compound & space group & system & method & energy difference ΔE with respect to the unstrained lattice [meV/atom] & average in-plane stress (σxx + σyy)/2 (tensile > 0) [GPa] \\
\hline
In2B5AlN8 & P3m1 & +2% biaxial strain in the (0001) plane, other dimensions held & MACE-MPA-0 (machine-learned potential) & 9.963 & 8.913 \\
ordered AlSeCl₀.₅Br₀.₅ & #25 & biaxial ε∥ = +1.2%, (001) plane & PET-MAD-S 1.6+D3(BJ) (machine-learned potential) & 2.758 & 1.612 \\
ordered Ga₀.₇₅Al₀.₂₅Te₀.₁₂₅Se₀.₈₇₅ & #156 & (101̄0) biaxial strain, ε∥ = +1%, ε⊥ = 0 & SevenNet-l3i5+D3(BJ) (machine-learned potential) & 0.930 & 0.566 \\
TaNb₂MoCo₈ & #160 & (0001) biaxial strain, ε∥ = +2%, ε⊥ = 0 & MACE-MPA-0 (machine-learned potential) & 15.08 & 9.173 \\